rearranged amorphous SiO2 with OH, then modified by adding 2.8 HCl per nm², recoil ejection of Cl from the surface, kick along the outward normal to the Cl atom, which has no covalent bonds to the surface and lies 0.25 Å below the highest atom, 1.45 nm² cell at 0 K / r2SCAN molecular dynamics (remark: not checked against measurements; a learned potential made the glass) / estimated asymptotic outward kinetic energy of HCl for an initial recoil energy of 1.994 eV: 0.06 eV / estimated asymptotic outward kinetic energy of HCl for an initial recoil energy of 2.161 eV: 0.12 eV / estimated asymptotic outward kinetic energy of HCl for an initial recoil energy of 2.979 eV: 0.13 eV / estimated outward translational energy of the desorbed Cl atom after a recoil of 7.786 eV: 0.26 eV / estimated outward translational energy of the desorbed Cl atom after a recoil of 8.214 eV: 0.85 eV